First-principles data

1. AlIn₂N₄Sc (#65), -3% uniaxial deformation along [001], cell otherwise fixed: r2SCAN energy relative to the unstrained structure 13.97 meV/atom, uniaxial stress σ (positive in tension) -13.16 GPa
2. CGeSi₂ (#122), (001) plane strained biaxially by -1.5%: r2SCAN energy relative to the unstrained structure 5.672 meV/atom, average in-plane stress (σ_xx + σ_yy)/2 (tensile > 0) -4.083 GPa